Computed values

NpOSe [P4/nmm]; DFT (r2SCAN); density 10.38 g/cm³; energy above competing phases -55 meV/atom; cohesive energy 5.99 eV/atom; states at Fermi level 0.06 per eV per atom
LiSr4N2I3 [R-3m]; r2SCAN+rVV10; density 4.82 g/cm³; energy above competing phases 6 meV/atom; cohesive energy 3.68 eV/atom